* Lu5ScWO12 (P1): DFT-r2SCAN (remark: without LO-TO splitting) highest optical phonon frequency at Γ 815 cm-1
* NaCaLaH6 (P3): DFT-PBEsol (remark: doubtful) effective mass of electrons 1.46 m_0
* monoclinic ZnCu2I3Cl (Cm, #8): PET-OMat-S+D3(BJ) (machine-learned potential) B_0 30 GPa
* orthorhombic SnWNbP (Imm2, #44): DFT-r2SCAN cell volume per atom 17.8 Å³ per atom